HSE06 on r2SCAN geometries gives an In atom (bonded to 5 O; 3.60 Å from the defect) at an O vacancy holding one H (charge +1; as H on metal; the missing O was bonded to 2 In, 1 Ga and 1 Zn; nearest metals Ga at 1.8 Å, Zn at 2.0 Å, In at 2.5 Å, In at 3.1 Å and In at 3.7 Å) in low-density a-InGaZnO$_4$ (ρ = 5.24 g/cm³) (remark: such values missed their lab check, which had only other elements; a learned potential made the glass) a ¹¹⁵In NQCC (C_Q) of -208 MHz.